First-principles data

Within HSE06, Au2CdSiSe2STe (space group Cm) is found to have an energy of formation of -0.29 eV/atom.
D0a NbNi₃ (+1.6% (010) biaxial strain) was studied in BLYP, where its density of states within about 0.2 eV of the Fermi level equals 0.696 states/eV per atom, its energy relative to the unstrained cell equals 6.277 meV/atom and its mean in-plane stress, positive in tension equals 5.056 GPa.